| compound | case | theory | remark | result |
|---|---|---|---|---|
| wurtzite-structure GaN containing 25 at.% calcium and 25 at.% zirconium relative to total cations | unstressed, one Ga24Ca12Zr12N48 SQS, uniform polarity inversion across the flat-layer hexagonal state | GGA-PBEsol | not checked against measurements | ferroelectric switching barrier 109.1 meV per formula unit; energy of the switched state relative to the initial state, with the dopant sites unchanged -4.5 meV per formula unit; Ps along c (ΔP/2) 96.1 μC cm⁻² |
| N dangling bond (backed by three Ga) near the interface of Si3N4 on the polar faces of GaN | 0.9 Å into the GaN from interface 2, the N face, (000-1), of GaN against Si3N4, total charge 0, reaction: N-H → bare N + H on a nearby anion | HSE06 + transition-state theory with a kT/h prefactor | one path at one site in one model; not checked against measurements | decadic logarithm of the forward rate constant in 1/s, corrected for zero-point energy, at 125 °C 8.6; decadic logarithm of the forward rate constant in 1/s, corrected for zero-point energy, at 400 °C 10.6; log10 of the backward rate constant in s⁻¹, including ZPE correction, at 125 °C 10.3; log10 of the backward rate constant in s⁻¹, including ZPE correction, at 400 °C 11.6 |